First-principles data

monoclinic HfO2 (space group P21/c), interstitial Mo, net spin 1 μB at charge -3 and 0 μB at charge -4; HISS (remark: one charge is never the lowest (negative U); such barriers missed their lab check, and real ones can be far lower); E_b,n (classical, CC diagram, q = -3 before capture): 0.23 eV; Marcus barrier for electron capture in charge state -3: 0.18 eV